Simulation summary

tetragonal Li₂AuAsTe₄ (space group P-42m), ε_biax = -1.6% in the (110) plane / SevenNet-0 (machine-learned potential) / energy relative to the unstrained cell: 0.803 meV/atom / mean in-plane stress, positive in tension: -0.269 GPa
rhombohedral AlIn₂Sc₂N₅ (space group R3m), ε_biax = +2.4% in the (0001) plane, all other strains zero / PET-OMat-S (machine-learned potential) / energy relative to the unstrained cell: 18.68 meV/atom / mean in-plane stress, positive in tension: 10.25 GPa
2H-AlCuO₂, ε_biax = -3.6% in the (0001) plane / DFT (r2SCAN) / energy relative to the unstrained cell: 32.81 meV/atom / mean in-plane stress, positive in tension: -15.88 GPa
ZrO2 (space group P42/nmc), +1% uniaxial strain along [110] / rigid-ion Morse (force field) (remark: doubtful) / energy relative to the unstrained cell: 2.153 meV/atom / uniaxial stress, positive in tension: 6.249 GPa
rhombohedral Sb₂STe₂ (space group R3m), ε_biax = +1% in the (0001) plane, all other strains zero / PBE+D3(BJ) / energy relative to the unstrained cell: 1.893 meV/atom / mean in-plane stress, positive in tension: 1.071 GPa
WMoN2 (space group P63/mmc), +1.5% biaxial strain in the (0001) plane / PET-MAD-S 1.6 (machine-learned potential) / energy relative to the unstrained cell: 8.087 meV/atom / mean in-plane stress, positive in tension: 8.229 GPa
tetragonal Ag₂NaPS₄ (space group I-42m), uniaxially strained by -3.6% along [001], zero transverse strain / MACE-MPA-0 (machine-learned potential) / energy relative to the unstrained cell: 3.873 meV/atom / uniaxial stress, positive in tension: -1.518 GPa
tetragonal Al₂RuWTi (space group I4mm), uniaxially strained by +2% along [100], zero transverse strain / MACE-MPA-0 (machine-learned potential) / energy relative to the unstrained cell: 5.231 meV/atom / uniaxial stress, positive in tension: 5.496 GPa
cubic perovskite SnCsI₃, [001] axis strained uniaxially by -1.6% / DFT (r2SCAN) / energy relative to the unstrained cell: 1.681 meV/atom / uniaxial stress, positive in tension: -0.712 GPa
trigonal PtK₂C₂ (space group P-3m1), ε_biax = -1% in the (0001) plane / DFT (PBE) / energy relative to the unstrained cell: 1.646 meV/atom / mean in-plane stress, positive in tension: -0.579 GPa
trigonal AlBaGeH (space group P3m1), [0001] axis strained uniaxially by -0.75% / DFT (PBEsol) / energy relative to the unstrained cell: 0.229 meV/atom / uniaxial stress, positive in tension: -0.405 GPa
Mo₂S₃Se, two-dimensional (2D) nanosheet, biaxially strained in plane by +0.5% / Stillinger-Weber (force field) / energy relative to the unstrained cell: 0.590 meV/atom / mean in-plane stress, positive in tension: 0.638 N/m
orthorhombic ScGdO₃ (space group Pnma), [100] axis strained uniaxially by -1.5% / rigid-ion Morse (force field) / energy relative to the unstrained cell: 2.195 meV/atom / uniaxial stress, positive in tension: -3.683 GPa
wurtzite CuCl (space group P6₃mc), ε_biax = +1% in the (0001) plane, all other strains zero / PW91 / energy relative to the unstrained cell: 1.244 meV/atom / mean in-plane stress, positive in tension: 0.958 GPa
triclinic SiPCl (space group P1), [001] axis strained uniaxially by +1.6% / PET-MAD-S 1.6+D3(BJ) (machine-learned potential) / energy relative to the unstrained cell: 1.901 meV/atom / uniaxial stress, positive in tension: 1.500 GPa
trigonal AlGa₇N₈ (space group P3m1), ε_biax = -2% in the (0001) plane / GFN1-xTB (tight binding) / energy relative to the unstrained cell: 7.181 meV/atom / mean in-plane stress, positive in tension: -4.609 GPa
SnSiO4 (space group Cmmm), +1% uniaxial strain along [100], other dimensions held / DFT (r2SCAN) / energy relative to the unstrained cell: 1.458 meV/atom / uniaxial stress, positive in tension: 5.372 GPa
orthorhombic H₂SeO₄ (space group P2₁2₁2₁), [010] axis strained uniaxially by -0.5% / r2SCAN+D3(BJ) / energy relative to the unstrained cell: 0.097 meV/atom / uniaxial stress, positive in tension: -0.212 GPa
A15 V₃Si (space group Pm-3n), ε_biax = +1% in the (001) plane / DFT (PBEsol) / energy relative to the unstrained cell: 1.006 meV/atom / mean in-plane stress, positive in tension: 2.482 GPa
tetragonal WO₃ (space group P4/ncc), ε_biax = +1.2% in the (001) plane / MACE-MPA-0 (machine-learned potential) (remark: doubtful) / energy relative to the unstrained cell: 3.226 meV/atom / mean in-plane stress, positive in tension: 3.951 GPa
hexagonal MoSeTe (space group P6₃mc), ε_biax = -0.5% in the (0001) plane / PBE+D2 / energy relative to the unstrained cell: 0.686 meV/atom / mean in-plane stress, positive in tension: -0.971 GPa
In4Al2N3P3 (space group Cm), +2.25% shear strain between [010] and [100] / PET-OMat-S (machine-learned potential) / energy relative to the unstrained cell: 1.177 meV/atom / shear stress: 0.878 GPa
trigonal Fe₂Mn (space group P-3m1), ε_biax = -2% in the (0001) plane / PET-OMat-S (machine-learned potential) / energy relative to the unstrained cell: 11.85 meV/atom / mean in-plane stress, positive in tension: -8.568 GPa
trigonal Zn₂HgCdS₄ (space group P3m1), ε_biax = +2% in the (0001) plane / PET-OMAD-S (machine-learned potential) / energy relative to the unstrained cell: 5.922 meV/atom / mean in-plane stress, positive in tension: 2.090 GPa